The In–vacancy complex (In_Hf–V_O) in m-HfO2 (O site, CN = 3 (Hf), d_avg = 2.08 Å, M = 0 μB (q = -1), 1 μB (q = -2)) was studied in DFT-HSE06 (remark: such barriers missed their lab check, and real ones can be far lower), where its ΔE_b for electron capture, q = -1 (classical, from potential energy curves along the configuration coordinate) equals 0.11 eV.
Within rev-vdW-DF2, an ordered monolayer of the carboxylic acid C9H18O2 (R-COOH → RCOO* + ½ H2, R = octyl) on pristine Mo(110) (4.77 molecules/nm², 1 per cell) (remark: not checked against measurements; a carboxylate has bent over, and binds through its carbon too) is found to have a ΔE_rxn per molecule (vs uncoated surface + gas, negative if favourable) of -2.90 eV and an area-normalised energy of reaction between the uncoated substrate and the vapour (negative when exothermic) of -13.8 eV/nm².
Within DFT-PBEsol, the band of the symmetric P-H stretch of PH2 bonded to Si (one mode per cell) at the reacting site after the step PH3(g) → PH2* + H* (at two neighbouring top atoms (bare Si and bare Si)) on otherwise H-terminated Si(111) (1.2 nm² per periodic cell) (remark: the product may have lower forms) is found to have an average length of the bonds undergoing the stretching vibration of 1.437 Å.
the Σ43 (761)[-111] symmetric tilt grain boundary in fcc Al was studied in DFT-r2SCAN, where its shortest Al–Al interatomic distance equals 2.58 Å.
Within PBEsol on r2SCAN geometries, the (111) coherent twin boundary in cubic gallium phosphide (GaP) [F-43m, no. 216] (rotation-type twin, free-carrier density 10×10²⁰ h⁺/cm³) (remark: not checked against measurements) is found to have a fault energy per unit area of 15.8 mJ/m².
Within CCSD(T)//ωB97X-D3(BJ), CI2⁻ formation by electron attachment to gas-phase CHI2 with loss of a neutral hydrogen atom (remark: not checked against measurements) is found to have a thermochemical threshold E_th(0 K) of 1.61 eV.
The etch step (*O)3SiF + HCOOH(g) → (*O)2SiF(OCHO) + *OH (HCOOH breaking the Si-O back bond) on amorphous SiO2 with a surface OH concentration of 4.1 × 10¹⁴ cm⁻² (site: Si, initial bonds: F 1.59 Å, O 1.60 Å, O 1.61 Å, O 1.63 Å, bond broken: 1.63 Å, cell area: 1.45 nm²) was studied in r2SCAN+rVV10 (remark: one patch of a glass that a learned potential made; one site of one small amorphous model; the reference surface relaxed to a lower form; the surface is metastable, as it has a lower form; charges from the smooth valence density), where its Σq_Bader (gas-derived atoms, TS) equals -0.07 e and its net charge of the gas-derived atoms from Bader analysis of the adsorbed product state equals -0.13 e.
Within transition-state theory on PBE0-D3(BJ), the gas-phase reaction Hf(NEtMe)(OMe)3 → HfH(OMe)3 + MeN=CHMe (remark: not checked against measurements; the saddle lies below the separated products) is found to have a decadic logarithm of k∞ in s⁻¹ at a temperature of 200 °C of -6.5, a decadic logarithm of k∞ in s⁻¹ at a temperature of 300 °C of -3.2 and a decadic logarithm of k∞ in s⁻¹ at a temperature of 400 °C of -0.8.